First-principles data

[HSE06@PBE] rock-salt PbSe (Fm-3m), (001) surface, 9.2 Å film: electron affinity χ = 3.5 eV; vs measured: PbSe (Fm-3m): electron affinity 4.2 eV
[PBEsol] InAl2P2As (P3m1), (11-20) facet, 6.0-Å-thick slab: average nearest-neighbour interatomic distance = 2.387 angstrom, extent of the slab's atomic coordinates along the surface normal = 4.646 angstrom, minimum nearest-neighbour distance = 2.319 angstrom
[r2SCAN] YGe3 (C2/c), Zr_Y, 1/8 substitution: density of electronic states g(E) within roughly 0.4 eV on either side of the Fermi level = 0.295 states/eV per atom
[PBE] CoNi2Si6 (P-3m1), (10-10) facet, 13.2-Å-thick slab: electron work function = 4.8 eV